{"formula": "rhombohedral MgCaSe2", "sg": "R-3m", "xc": "r2SCAN", "density [g/cm³]": 3.976, "mean distance to the nearest neighbour [Å]": 2.815, "lattice constant a [Å]": 4.033, "lattice constant c [Å]": 19.77, "mean distance from the Se site to its 6 nearest neighbours [Å]": 2.855}
{"formula": "monoclinic Sn2BaTl2Te4", "sg": "C2/m", "case": "uniaxial strain ∥ [010]: +1.5%", "xc": "r2SCAN", "remark": "without LO-TO splitting", "highest zone-center phonon frequency [cm⁻¹]": 148}